With r²SCAN+rVV10, we obtain for NpBi3Rb3S8 [#166] a formation energy relative to the convex hull of 2 meV per atom.
With r²SCAN, we obtain for TaIrIn7O8 [#216] a DOS-weighted average of E − E_VBM over occupied Ta 5d states of -7.17 eV and a DOS-weighted average of E − E_VBM over occupied O 2p states of -5.65 eV.
With r²SCAN + spin-orbit coupling, we obtain for free holes in C4H2KN3O [#14] (remark: The holes are so heavy that they may hop rather than move in bands, which the calculation assumes) a 900 K Seebeck coefficient when doped to 1e+18 carriers per cubic centimeter of 819 μV K⁻¹, a 900 K Seebeck coefficient when doped to 1e+19 carriers per cubic centimeter of 621 μV K⁻¹, a 900 K Seebeck coefficient when doped to 1e+20 carriers per cubic centimeter of 422 μV K⁻¹ and a 900 K Seebeck coefficient when doped to 1e+21 carriers per cubic centimeter of 218 μV K⁻¹.
With r²SCAN, we obtain for CrTaHf [#74] an antiferromagnetic transition temperature of 419 K and a spin-wave velocity along the slowest direction of 26 km/s.
Calculations on AuPd5Fe6 [#71] with r²SCAN + spin-orbit coupling yield a magnetocrystalline anisotropy K of 1.39 MJ/m³, a magnetocrystalline anisotropy energy of 0.24 meV per magnetic atom, a μ₀H_K of 2.4 T, a magnetic hardness parameter √(K/(μ₀M_s²)) of 0.92 and an upper limit of the energy product of 415 kJ/m³.
With r²SCAN + spin-orbit coupling, we obtain for MnNi4Zn5 [P4/mmm] a μ_orb of Mn (spins ∥ c) of 0.012 μ_B and a m_orb(Mn) for M ∥ a of 0.011 μ_B.
Calculations on ZrHfS6 [#6] with HSE06 + spin-orbit coupling yield an intrinsic electron or hole concentration at 900 K of 1.2e+15 per cm³.
With r²SCAN, we obtain for La4AsN2 [#63] an electric field gradient asymmetry η at the nitrogen nucleus of 0.09.
Calculations on Fe6GeSi [#123] with r²SCAN + spin-orbit coupling yield a magnetocrystalline anisotropy K of 1.24 MJ/m³, a magnetocrystalline anisotropy energy of 0.12 meV per magnetic atom, a μ₀H_K of 1.7 T, a magnetic hardness parameter √(K/(μ₀M_s²)) of 0.69 and an upper limit of the energy product of 641 kJ/m³.
With DD-RSH-CAM, we obtain for the V_{S} defect in chalcostibite CuSbS2 (on the 4c site with fractional coordinates (0.12, 0.25, 0.32)) (remark: further charges may be stable) a trap level E_t − E_v (0/2+) of 0.74 eV and a trap depth E_c − E_t (0/2+) of 1.05 eV.
With r²SCAN, we obtain for monoclinic WZnO4 a 1D u_rms(W) at 298 K of 0.060 Å.
Calculations on Ba4P2I [#166] with r²SCAN+rVV10 yield a total magnetic moment per atom of 0.00 Bohr magnetons per atom.